Calculated properties

r²SCAN predicts that Y2Ga in I4/mcm has an absorption of a small sphere in water (400 to 700 nm) of 23 μm²/μm³ and an absorption of a small sphere in water (700 to 1350 nm) of 8.9 μm²/μm³. r²SCAN predicts that Cu6Zn3Ga2 in C2/m has an absorption of a small sphere in water (400 to 700 nm) of 15 μm²/μm³ and an absorption of a small sphere in water (700 to 1350 nm) of 3.0 μm²/μm³. r²SCAN gives CaMg6Ga6 in Immm an absorption of a small sphere in water (400 to 700 nm) of 10 μm²/μm³ and an absorption of a small sphere in water (700 to 1350 nm) of 1.8 μm²/μm³. r²SCAN predicts that Nb5Pd2 in I4/mmm has an absorption of a small sphere in water (400 to 700 nm) of 11 μm²/μm³ and an absorption of a small sphere in water (700 to 1350 nm) of 4.3 μm²/μm³. r²SCAN gives CaTaNb2O8 in Cmmm an absorption of a small sphere in water (400 to 700 nm) of 0.69 μm²/μm³ and an absorption of a small sphere in water (700 to 1350 nm) of 5.8 μm²/μm³. r²SCAN gives Ta4InC3 in P63/mmc an absorption of a small sphere in water (400 to 700 nm) of 10 μm²/μm³ and an absorption of a small sphere in water (700 to 1350 nm) of 3.5 μm²/μm³. r²SCAN predicts that Ca3LaZn8 in R3m has an absorption of a small sphere in water (400 to 700 nm) of 21 μm²/μm³ and an absorption of a small sphere in water (700 to 1350 nm) of 2.9 μm²/μm³. r²SCAN gives ScIrSi in Pnma an absorption of a small sphere in water (400 to 700 nm) of 11 μm²/μm³ and an absorption of a small sphere in water (700 to 1350 nm) of 4.1 μm²/μm³. r²SCAN predicts that Zr2Zn3Ga3 in Pmmm has an absorption of a small sphere in water (400 to 700 nm) of 9.4 μm²/μm³ and an absorption of a small sphere in water (700 to 1350 nm) of 6.9 μm²/μm³. r²SCAN gives SrHg2 in Imma an absorption of a small sphere in water (400 to 700 nm) of 26 μm²/μm³ and an absorption of a small sphere in water (700 to 1350 nm) of 6.5 μm²/μm³. r²SCAN predicts that Mg3Sb in I4/mmm has an absorption of a small sphere in water (400 to 700 nm) of 12 μm²/μm³ and an absorption of a small sphere in water (700 to 1350 nm) of 4.5 μm²/μm³. r²SCAN predicts that Ca2TaIr3 in P6_3/mmc has an absorption of a small sphere in water (400 to 700 nm) of 14 μm²/μm³ and an absorption of a small sphere in water (700 to 1350 nm) of 5.0 μm²/μm³. r²SCAN+rVV10 predicts that La4IrTeSe2 in P2/m has an absorption of a small sphere in water (400 to 700 nm) of 8.8 μm²/μm³ and an absorption of a small sphere in water (700 to 1350 nm) of 12 μm²/μm³. r²SCAN predicts that SrPd2Cu3 in P6/mmm has an absorption of a small sphere in water (400 to 700 nm) of 22 μm²/μm³ and an absorption of a small sphere in water (700 to 1350 nm) of 7.0 μm²/μm³. r²SCAN gives Ba2Pt4CuGe3 in P-4m2 an absorption of a small sphere in water (400 to 700 nm) of 23 μm²/μm³ and an absorption of a small sphere in water (700 to 1350 nm) of 7.4 μm²/μm³. r²SCAN gives CaZrAs2 in R-3m an absorption of a small sphere in water (400 to 700 nm) of 16 μm²/μm³ and an absorption of a small sphere in water (700 to 1350 nm) of 4.4 μm²/μm³. r²SCAN predicts that Ce2Ru2Sn in Cmmm has an absorption of a small sphere in water (400 to 700 nm) of 10 μm²/μm³ and an absorption of a small sphere in water (700 to 1350 nm) of 3.4 μm²/μm³. r²SCAN gives MgRu2Al2 in P4/mbm an absorption of a small sphere in water (400 to 700 nm) of 22 μm²/μm³ and an absorption of a small sphere in water (700 to 1350 nm) of 5.2 μm²/μm³. r²SCAN gives Pt9AgSn2 in P4/mmm an absorption of a small sphere in water (400 to 700 nm) of 12 μm²/μm³ and an absorption of a small sphere in water (700 to 1350 nm) of 3.3 μm²/μm³. r²SCAN gives Y3AuO in Cmcm an absorption of a small sphere in water (400 to 700 nm) of 29 μm²/μm³ and an absorption of a small sphere in water (700 to 1350 nm) of 6.3 μm²/μm³. r²SCAN predicts that Ba2Pd2Sn in Immm has an absorption of a small sphere in water (400 to 700 nm) of 24 μm²/μm³ and an absorption of a small sphere in water (700 to 1350 nm) of 7.3 μm²/μm³. r²SCAN gives Ca2Ir2GaGe3 in Cm an absorption of a small sphere in water (400 to 700 nm) of 19 μm²/μm³ and an absorption of a small sphere in water (700 to 1350 nm) of 6.5 μm²/μm³. r²SCAN predicts that CrMnIrAl in F-43m has an absorption of a small sphere in water (400 to 700 nm) of 12 μm²/μm³ and an absorption of a small sphere in water (700 to 1350 nm) of 4.3 μm²/μm³. r²SCAN gives CuAuAl in C2/m an absorption of a small sphere in water (400 to 700 nm) of 22 μm²/μm³ and an absorption of a small sphere in water (700 to 1350 nm) of 2.7 μm²/μm³. r²SCAN predicts that HfZrCO in R3m has an absorption of a small sphere in water (400 to 700 nm) of 38 μm²/μm³ and an absorption of a small sphere in water (700 to 1350 nm) of 3.0 μm²/μm³. r²SCAN predicts that Ca2Ag2Zn3 in C2/m has an absorption of a small sphere in water (400 to 700 nm) of 27 μm²/μm³ and an absorption of a small sphere in water (700 to 1350 nm) of 3.5 μm²/μm³. r²SCAN gives Ni6SnSb in Pmm2 an absorption of a small sphere in water (400 to 700 nm) of 24 μm²/μm³ and an absorption of a small sphere in water (700 to 1350 nm) of 5.6 μm²/μm³. r²SCAN predicts that Nb3V8Sb in P3m1 has an absorption of a small sphere in water (400 to 700 nm) of 9.9 μm²/μm³ and an absorption of a small sphere in water (700 to 1350 nm) of 3.4 μm²/μm³. r²SCAN gives La3Pt4Ga4 in Immm an absorption of a small sphere in water (400 to 700 nm) of 16 μm²/μm³ and an absorption of a small sphere in water (700 to 1350 nm) of 5.4 μm²/μm³. r²SCAN predicts that TaPd5Al4 in P4/mmm has an absorption of a small sphere in water (400 to 700 nm) of 29 μm²/μm³ and an absorption of a small sphere in water (700 to 1350 nm) of 3.9 μm²/μm³. r²SCAN gives La2Ir4Ga3Ge in P-4m2 an absorption of a small sphere in water (400 to 700 nm) of 15 μm²/μm³ and an absorption of a small sphere in water (700 to 1350 nm) of 4.8 μm²/μm³. r²SCAN+rVV10 gives La3AuN in P4/mbm an absorption of a small sphere in water (400 to 700 nm) of 29 μm²/μm³ and an absorption of a small sphere in water (700 to 1350 nm) of 7.0 μm²/μm³.